DFT results

HSE06 run on RhCu (space group #141) finished: calculated E_g = 0.00 eV
rSCAN run on Ga2AlAs3 (space group #5) (remark: doubtful: it includes the strain energy of another functional's geometry) finished: formation energy = -0.52 eV per atom
CAM-B3LYP run on Y3ScO6 (space group R-3), Ag substituting for Y, 1 in 12 (remark: doubtful) finished: calculated widest DOS gap near the Fermi level E_F = 5.146 eV
HSE06 run on CaCu2As2 (space group Cmme), Ag substituting for Cu (5-fold site), 1 in 12 finished: density of states N(E) averaged over approximately E_F ± 0.4 eV = 0.199 states/eV per atom
HSE06 run on L12 TiPd3 (space group Pm-3m), Ta substituting for Ti, 1 in 8 (remark: doubtful: it includes the strain energy of another functional's geometry) finished: energy of substitution = 1.22 eV
PBEsol run on Sc2RuSn (space group #123) (remark: without LO-TO splitting) finished: highest Γ-point phonon frequency = 288 cm-1
PBEsol run on CsCl-type CoSi (space group Pm-3m), Zn substituting for Co, 6.25% Zn finished: density of states N(E) averaged over approximately E_F ± 0.4 eV = 0.716 states/eV per atom, electron spin polarization in an energy window around E_F = -21.96 %, total magnetization of the cell = 4.788 μB, max. atomic spin moment m_s = 0.483 μB
PET-OMat-S (machine-learned potential) run on Mg14InSn (space group P4/mmm), Ag substituting for Mg (site 2 of 5), 1 in 28 finished: energy of substitution = -0.35 eV
r2SCAN run on AgHg2GaSe3S (space group #8) finished: bulk modulus K = 53 GPa
WC run on Ta3MoSi2 (space group #42) finished: calculated E_g = 0.00 eV
HSE06 run on SrBPO5 (space group P31) finished: calculated widest DOS gap near the Fermi level E_F = 7.420 eV, calculated highest occupied to lowest unoccupied eigenvalue gap = 7.420 eV
OFR2 run on Pd3Au7 (space group #12), Pt_{Au} (site 3 of 4), Pt doping level: 14.3% finished: density of states N(E) averaged over approximately E_F ± 0.4 eV = 0.606 states/eV per atom
PBEsol run on In2TeS (space group Pmn21) (remark: doubtful: the k-points may have missed a band edge, or a crossing of bands) finished: electron band mass = 0.24 mₑ
MACE-MPA-0 (machine-learned potential) run on Rh6CuAg7 (space group #38) finished: formation energy = 0.16 eV per atom
r2SCAN run on Y4AgAl3, slab cut parallel to the (110) plane, ~10 Å thick, outermost Al replaced by Ga finished: density of states N(E) averaged over approximately E_F ± 0.2 eV = 0.670 states/eV per atom
r2SCAN run on InSb3Se6 (space group #11) (remark: doubtful) finished: hole effective mass m_h* harmonically averaged over directions = 0.726 mₑ